With transition-state theory on rev-vdW-DF2//r2SCAN+rVV10, we obtain for tricarbonyl(cycloheptatriene)molybdenum adsorbed on a full inhibitor layer of ethanol (bound by EtOH + OH* → C2H5O* + H2O; 5.4 per nm²), less one molecule per cell, on a-Al2O3 (7.2 OH/nm²) (in-plane cell area 1.11 nm², pressure of the gas 10 Pa) (remark: not checked against measurements; one patch of a glass that a learned potential made; the slab has a lower form; with estimated vibrations) a log10 θ_eq of the intact molecule at 250 °C, neglecting reactions of -7.5.

With ωB97M-V/SMD//B3LYP-D4, we obtain for the fourth transition state in the aqueous cleavage of the Ge-O bond of GeF3-OSiH3 (a cluster model of SiGe's oxide) by HF2⁻ (3 further explicit waters, etchant at 1 mol/L, associative path; at this point: Ge-O breaks) an IAO charge on the central Ge atom of 1.96 e and a leaving-oxygen IAO charge of -0.90 e.

With PBE0-D3(BJ), we obtain for gaseous SiF3I a Si–F distance of 1.57 Å and a Si–I distance of 2.38 Å.

Calculations on H2 adsorbed on methylated amorphous SiO2 (a model of SiOCH), with 2.8 Si-CH3 and 1.4 OH per nm², carrying the product of Ru(chd)(CO)3 → Ru(chd)(CO)2* + CO (simulation cell cross-section 1.45 nm²) with HSE06-D3(BJ)//r2SCAN+rVV10 (remark: not checked against measurements; one patch of a glass that a learned potential made; the slab may have a lower form) yield a molecular ΔE_ads (negative for binding) of -0.10 eV.

Calculations on the band of the O-H stretch of hydrogen-bonded OH bonded to two Hf (one mode per cell) at the reacting site before the step OH* + aniline → NHPh* + H2O on hydroxylated monoclinic HfO2(-111), with 2.3 terminal OH and 2.3 bridging OH per nm² (1.3 nm² cell) with r2SCAN+rVV10 (remark: such values missed their lab check in r2SCAN+rVV10) yield a harmonic normal-mode frequency of 3112 cm⁻¹ and a harmonic wavenumber ν̃ of the deuterated analogue (D instead of H) of 2270 cm⁻¹.

Calculations on gaseous B(NMe3) (name: (trimethylamine)boron) with r2SCAN-D4//ωB97X-D3(BJ) (remark: not checked against measurements) yield a vertical ionisation energy (VIE) of 5.65 eV and an AIE of 5.45 eV.

Calculations on an interstitial O2 molecule in amorphous In-Ga-Zn oxide (In:Ga:Zn = 5:1:3) (mean over near-void sites) with HSE06 (relaxed in HSE06) (remark: a learned potential made the glass; not checked against measurements, and a related check on crystals missed; the sites that gave a value needn't be typical) yield a U_eff of 0.41 eV.

With ωB97M-V without VV10//ωB97X-D3(BJ), we obtain for gaseous InFI2 (name: fluorodiiodoindium) a μ of 1.95 D.

With harmonic transition-state theory on RPBE//rev-vdW-DF2, we obtain for the reaction RuCl4* → RuCl3* + Cl* on Al-terminated RuAl(100) a log10(k_1/s⁻¹), forward step, T = 200 °C of 8.2, a log10(k_1/s⁻¹), forward step, T = 300 °C of 9.0, a log10(k_1/s⁻¹), forward step, T = 400 °C of 9.7 and a log10 of the reactive sticking probability at 300 °C of 0.0.

Calculations on the O atom (of those within 4 Å) whose 1s level changes most at an O vacancy (charge 0) in amorphous InGaZnO_x (In/Ga/Zn molar ratio 3/1/1) with HSE06 ΔSCF on r2SCAN geometries (remark: not checked against measurements; a learned potential made the glass; some sites may ionize in a larger cell; some sites include a lasting rearrangement of the glass) yield an average O 1s binding energy shift of 16 sites with respect to the O average in the defect-free film of 0.15 eV, a shift in O 1s core-electron binding energy (ΔCEBE) from the O average of the film without defects, minimum of 16 sites of -0.56 eV, a maximum ΔE_B(O 1s) over 16 sites, referenced to the mean for O in the defect-free film of 0.78 eV, a 1σ spread of the O 1s core-level binding-energy shift over 16 sites of 0.42 eV, an O 1s core-level shift (CLS) averaged over the 3 sites with 3 In as bonded neighbours and referenced to the mean O binding energy in the defect-free film of -0.40 eV and a ΔBE(O 1s) vs. the defect-free film's O mean, avg. of the 3 sites bonded to 3 In + 1 Ga of 0.55 eV.

With r2SCAN on r2SCAN+rVV10 geometries, we obtain for intact adsorbed HfF4 on (2×2)-O_hcp/Ru(0001) at θ_O = 0.25 (0.99 nm⁻² coverage) a surface work function in the presence of the adsorbate of 5.88 eV.

Calculations on the Ru monomer on Ta(110) with a quarter of the first-layer atoms replaced by Si with r2SCAN+rVV10 (remark: the added element's arrangement is assumed) yield an exchange-reaction energy with a surface atom of -0.403 eV.

Calculations on an ordered alloy with Cd on 1 of 8 Ga sites in GaAs (space group F-43m) (neutral Ga7CdAs8 cell of symmetry F-43m, in tension along [111], other stresses relaxed) with r2SCAN yield a stored elastic energy at 1% elongation of 0.7 meV per atom, a stored elastic energy at 2.5% elongation of 4.5 meV per atom, a stored elastic energy at 5% elongation of 17.8 meV per atom, a stored elastic energy at 7.5% elongation of 39.3 meV per atom, a stored elastic energy at 10% elongation of 68.9 meV per atom and a stored elastic energy at 12.5% elongation of 104.6 meV per atom.

Calculations on CHCHC(ads) → CHC(ads) + CH(ads) on Mo(110) with rev-vdW-DF2 yield a d(C–C) at the saddle point for the bond being cleaved of 1.86 Å, an abs(ν_imag) at the TS, rigid slab of 355 cm⁻¹, a q_ads(TS), net Bader charge of -1.88 e and a zero-point energy correction to the forward activation energy of -0.06 eV.

Calculations on Al at an Ta site in a-Ta36Si14N50 (average over sites) with PBEsol on r2SCAN geometries (remark: not checked against measurements; a learned potential made the glass; only 1 site gave a value) yield a substitution energy relative to bulk Al and bulk Ta of 0.06 eV.

With ωB97M-V/SMD//B3LYP-D4 with no outer waters, we obtain for the aqueous equilibrium [Ru(NO3)2(H2O)4]⁺ + NO3⁻ ⇌ [Ru(NO3)3(H2O)3] + H2O (ligand, in any protonation state: nitrate) (remark: this method missed its lab check; the method's mean absolute error on like measurements is 8.1 log units) a log10 of the complex formation constant at 25 °C of 3.9 and a standard Gibbs free energy of reaction at 25 °C of -22.1 kJ/mol.